Computed values

| crystal | symmetry | method | result |
|---|---|---|---|
| FeThF$_6$ | I4/mmm, no. 139 | r2SCAN+U shifted to the HSE06 gap | threshold energy for direct absorption of 1 per micrometer 4.48 eV; theoretical onset energy in excess of the band gap E$_g$ 0.64 eV; threshold energy for direct absorption of 10 per micrometer 6.23 eV; α at 589 nm (direct transitions only) 0.00 per μm; ideal solar cell efficiency η (thickness L = 0.5 μm, direct absorption) 0.0 % |
| CsUTaO$_6$ | Imma, no. 74 | DFT (r2SCAN) | electron density-of-states effective mass 22 m₀; effective density of states in the conduction band at 300 K 2.6e+21 cm^-3; gap to the next-higher conduction band 0.00 eV; hole effective mass m$_h$* 2.6 m₀; hole DOS effective mass 5.9 m₀; effective valence band density of states (300 K) 3.6e+20 cm^-3 |
| KSrReH$_9$ | Pnma, no. 62 | DFT (r2SCAN) | EFG tensor eigenvalue V$_{zz}$ for K -0.86 ×10²¹ V/m²; (V$_{xx}$ − V$_{yy}$)/V$_{zz}$ at the K site 0.46; magnitude of the K quadrupole coupling constant 1.26 MHz; highest nuclear quadrupole resonance frequency of potassium 0.651 MHz; EFG tensor eigenvalue V$_{zz}$ for Sr -3.62 ×10²¹ V/m²; (V$_{xx}$ − V$_{yy}$)/V$_{zz}$ at the Sr site 0.26 |
| CaZrTi$_2$O$_7$ | C2, no. 5 | r2SCAN with spin–orbit coupling | VB spin splitting 0.00 meV; conduction-band spin splitting 23 meV |
| TlPbAlF$_6$ | Imma, no. 74 | r2SCAN with spin–orbit coupling | r2SCAN gap with SOC 4.34 eV |
| MgNiPt2 | Cmmm | DFT (r2SCAN) | on-site magnetic moment m_Ni 0.88 μ_B; on-site magnetic moment m_Pt 0.16 μ_B |
| K$_2$NiRh$_2$Se$_6$ | C2/m, no. 12 | DFT (r2SCAN) | volume 24.2 A^3/atom |
| MgZrNiCu | F-43m | DFT (r2SCAN) | reflectivity at 450 nm 48 %; reflectivity at 550 nm 49 %; reflectivity at 633 nm 48 %; reflectivity at 650 nm 46 % |
| Ti2IrPt | Cmmm | DFT (r2SCAN) | absorption cross section per unit volume of a small sphere in water from 400 to 700 nm 11 μm²/μm³; absorption cross section per unit volume of a small sphere in water from 700 to 1350 nm 5.2 μm²/μm³ |
| TiW$_2$Mn | F$\bar{4}$3m, no. 216 | DFT (r2SCAN) | Mn-projected spin moment magnitude from a calculation with spin-orbit coupling 2.60 μ_B |
| HfMoAl | Imma, no. 74 | DFT (r2SCAN) | DOS(E$_F$) 0.71 per eV per atom |
| Pa$_2$PuS$_6$ | C2/m, no. 12 | r2SCAN+rVV10 | transport spin polarisation 100 % |